Compound	Symmetry	System	Theory	Electron affinity [eV]
SrNi2(AsO4)2	R-3, No. 148	(01-12) surface plane, top layer O, then Ni, from the bulk band edges	HSE06 hybrid DFT	3.08